Compound, Case, Theory, Remark, Result
reaction HCl* + O* → OH* + Cl* on Rh(111), -, optB88-vdW//rev-vdW-DF2, not checked against measurements, "surface reaction energy ΔE, each adsorbate in its own cell -1.18 eV"
amorphous SrTiO3, "reaction Ti-O + H2O → Ti-OH + H-O of one molecule with one Ti-O bond, lowest found in a search over such bonds", rev-vdW-DF2 on r2SCAN+rVV10 geometries, the same calculation in r2SCAN+rVV10 missed its lab check on reaction energies; a learned potential made the glass; the search is unsure in glasses with a metal; the attacked bond doesn't fully break, "energy of reaction from the separated gas molecule and glass, negative when energetically favored -1.15 eV"
HCOOH(a) → COOH(a) + H(a) on the Mo(110) surface with a preadsorbed bromine density of 5.3 atoms/nm², 1.12 nm² of surface per periodic cell, r2SCAN+rVV10//rev-vdW-DF2, "not checked against measurements; the layer rearranges into a higher form than its reference, and a lower one may exist", "surface reaction energy ΔE, each adsorbate in its own cell -0.68 eV"
clean Si(001)-(2×1) apart from the reaction site, "reaction AsH2* → AsH* + H* (decomposition of an adsorbed fragment; the group's H moves to a surface Si atom that is bonded to its site, and its As atom bonds to a surface Si atom that is bonded to its site) at neighbouring atoms of two dimers in one row (Si-AsH2 and Si-H), cell cross-section 2.36 nm² parallel to the surface", rev-vdW-DF2//r2SCAN+rVV10, "not checked against measurements; a state with two lone dangling bonds may have a lower, spin-polarized form; the reference surface isn't in its lowest form", ΔrE -0.37 eV
cyclo[CCHCH2CH(O)CHCH](ads) + O(ads) → cyclo[CCHCHCH(O)CHCH](ads) + OH(ads) on Ru(10-15), -, RPBE//rev-vdW-DF2, not checked against measurements, "surface reaction energy ΔE, each adsorbate in its own cell -0.24 eV"
a-SiO2 with 4.1 OH/nm², "reaction O-H* + O-SiH2(NEt2)* → (O)2SiH2* + HNEt2 (later ligand exchange; following O-H* + SiH2(NEt2)2 → O-SiH2(NEt2)* + HNEt2; the grafted Si is bonded to one O of the surface), cell cross-section 1.45 nm² parallel to the surface", ωB97M-V//r2SCAN+rVV10 with a CCSD(T) cluster correction, not checked against measurements; may be largely strain; one patch of a glass that a learned potential made, "reaction energy to the separated products 0.21 eV; ΔEr to the adsorbed product state, prior to desorption -0.38 eV; energy required to desorb the gaseous product 0.59 eV"
SiFN(CH3)2* → N(CH3)2* + SiF* on Ni-terminated δ-Ni2Si(100) (b < a < c), -, RPBE//rev-vdW-DF2, not checked against measurements, "surface reaction energy ΔE, each adsorbate in its own cell 0.39 eV"
dissociation of adsorbed CH3C(O)CH2O into adsorbed CH2C(O)CH2O and H on Cu(111), -, rev-vdW-DF2, not checked against measurements, "surface reaction energy ΔE, each adsorbate in its own cell 0.48 eV"